Simulation summary

At the r²SCAN level, Cu at the Σ5 (310)[001] symmetric tilt grain boundary in fcc Rh (substituting on the most open Rh site, one solute atom per 0.91 nm²) (remark: this method missed its lab check) shows a segregation energy relative to a substitutional site in bulk Rh (negative = favorable segregation) of -0.10 eV.